When an I atom (bonded to Zr, and to Cu of the surface; one of 2 alike) of intact adsorbed ZrI4 on clean Cu(111) (coverage 1.14 per nm²) is calculated with r²SCAN+rVV10, the I–Zr bond length is 2.87 Å, the adsorbate–surface I–Cu bond length is 2.70 Å and the z coordinate relative to the highest non-hydrogen atom of the slab without adsorbate is 2.8 Å.